DFT results

Compound, Symmetry, System, Functional, Remark, Result
TaMo2, Fmmm, +1.5% biaxial strain in the (001) plane, PBE, -, longest Mo bond length in the first coordination shell 3.253 Å; strain along the (001) plane normal -1.399 %
H4MnO2Br2, C2/m, +3% axial strain in the [010] direction, r²SCAN, not the ground state, average volume per atom 14.9 Å³ per atom
AuNi7, Fm-3m, -, MACE-MPA-0 (machine-learned potential), -, Hill shear modulus 84.37 GPa; Hill-averaged Young's modulus 220.7 GPa; C11 257.2 GPa; C12 158.2 GPa; C44 120.6 GPa; Poisson's ratio (Hill) 0.308
WTiO5, Pmc21, strained +0.75% in shear between [001] and [010], PBEsol, -, nearest-neighbor distance averaged over all atoms 1.791 Å; shortest W–neighbor distance in the first coordination shell 1.721 Å; longest W bond length in the first coordination shell 1.881 Å
ordered In0.5Ga0.25Al0.25Sb, P-4m2, ε_biax = +1.2% in the (001) plane, PBEsol, -, lattice constant a 4.530 Å; lattice constant c 12.49 Å; volumetric mass density 5.268 g/cm³; nearest-neighbor distance averaged over all atoms 2.722 Å; shortest In–neighbor distance in the first coordination shell 2.810 Å; longest In bond length in the first coordination shell 2.814 Å
Lu2ScAlO6, R-3, R-3 order with 73% unlike pairs, PBEsol, -, calculated band-gap energy 4.18 eV
SnCdO2, P4mm, under an applied pressure of 2 GPa, rev-vdW-DF2, -, average volume per atom 16.3 Å³ per atom
ordered MoVS3.5Se0.5, Pm, "under uniaxial strain of -3% in the [001] direction, other dimensions fixed", r2SCAN+rVV10, -, net magnetic moment μ 0.15 μB per atom
Ni3Pd4, R-3m, ε_biax = +2% in the (0001) plane, PBEsol, -, lattice constant a 2.719 Å; lattice constant c 43.65 Å; volumetric mass density 10.72 g/cm³; nearest-neighbor distance averaged over all atoms 2.523 Å; shortest Ni–neighbor distance in the first coordination shell 2.405 Å; longest Ni bond length in the first coordination shell 2.719 Å
Nb2Mo2SSe7, P3m1, +0.5% biaxial strain in the (0001) plane, PBE+D3(BJ), -, average volume per atom 20.3 Å³ per atom
Sr3Ru2O7, I4/mmm, "+2% uniaxial strain along [100], other dimensions held", PBE, -, N(E) within ~0.4 eV of EF 0.381 states/eV per atom; spin polarization ratio near the Fermi energy -28.36 %; maximum local spin moment 1.104 μB; uniaxial stress (tension positive) 4.884 GPa
GaSc3O6, R3, -, MACE-MPA-0+D3(BJ) (machine-learned potential), -, average volume per atom 11.3 Å³ per atom
HfSiC2, P63mc, -, PW91, -, formation energy from the elements -0.08 eV/atom
Hg2La, P6/mmm, -, PBEsol+SOC, -, calculated band-gap energy 0.00 eV
Pd3Si2, P-6m2, -, AM05, -, N(E) within ~0.2 eV of EF 0.445 states/eV per atom
AlCo3C, Pm-3m, with the lattice vectors of Co3SnC, r²SCAN, -, net magnetic moment μ 0.64 μB per atom